Calculated properties

Crystal; Symmetry; Case; Method; Average DOS within approximately ±0.4 eV of the Fermi level [states/eV per atom]
VSiSb; #129; Nb dopant on a vanadium site, sublattice concentration 1/8; optB86b-vdW; 0.305
Pd5Al3; #55; Sn dopant on a Pd site (next to 6 Al and 7 Pd), sublattice concentration 1/20; rev-vdW-DF2; 0.344
delta-MoN; #186; Ge dopant on a Mo site (site 1 of 2), sublattice concentration 1/16; optB88-vdW; 0.452
SrCuP; #187; neutral He at an interstitial site, 24-atom simulation cell; r²SCAN+SOC; 0.174